1. MgScCu3Ag (space group R3m): PET-OMAD-S (machine-learned potential) lowest zone-centre optic mode frequency (negative when imaginary) 78.36 cm^-1
2. Nb-Cr compound Nb5Cr (space group Cmmm), at 15 GPa: DFT (PBEsol) lowest zone-centre optic mode frequency (negative when imaginary) 130.6 cm^-1
3. MoGeSi (space group P4/mmm): DFT (PBEsol) lowest zone-centre optic mode frequency (negative when imaginary) 158.6 cm^-1, ab-plane electron-phonon resistivity at 300 K 32.10 μΩ·cm, 300 K lattice-scattering resistivity along c 17.59 μΩ·cm, EPC constant λ 0.154, electron mean free path at 300 K 20.36 nm
4. iron nickel telluride FeNi2Te4 (space group C2/m): HSE06 hybrid DFT lowest zone-centre optic mode frequency (negative when imaginary) 42.58 cm^-1
5. Ga2SbBi (space group I-42d): MACE-MPA-0 (machine-learned potential) lowest zone-centre optic mode frequency (negative when imaginary) 48.99 cm^-1
6. Mo2Ta2S7Se (space group P3m1): r²SCAN+rVV10 lowest zone-centre optic mode frequency (negative when imaginary) 19.94 cm^-1
7. Au3TaSeTe3 (space group R3m): MACE-MPA-0 (machine-learned potential) lowest zone-centre optic mode frequency (negative when imaginary) 19.92 cm^-1
8. GaSeH (space group P1): PBEsol+D3 lowest zone-centre optic mode frequency (negative when imaginary) -56.46 cm^-1
9. Ti-Nb compound TiNb5 (space group Cmmm): r2SCAN meta-GGA lowest zone-centre optic mode frequency (negative when imaginary) 88.80 cm^-1
10. Ta6O (space group C2/m), +2.4% biaxial strain in the (001) plane: DFT (PBEsol) lowest zone-centre optic mode frequency (negative when imaginary) 99.92 cm^-1
11. SrBaSb2O4Cl2 (space group Amm2): DFT (PBEsol) lowest zone-centre optic mode frequency (negative when imaginary) 87.61 cm^-1
12. ordered Sn0.375Ge0.375Si0.25 (space group Pmm2): PET-OMat-S (machine-learned potential) lowest zone-centre optic mode frequency (negative when imaginary) 41.51 cm^-1